Computed values

| formula | space group | functional | magnetic moment per atom [μB/atom] |
|---|---|---|---|
| As7 Ni12 Sr2 | P-6, no. 174 | r2SCAN | 0.0 |
| Cu1 Rb2 Se4 Ta1 | Fddd, no. 70 | r²SCAN+rVV10 | 0.0 |
| rock-salt yttrium nitride | Fm-3m, no. 225 | r²SCAN+rVV10 | 0.0 |
| Cu1 Sn2 Sr1 | Cmcm, no. 63 | r²SCAN+rVV10 | 0.0 |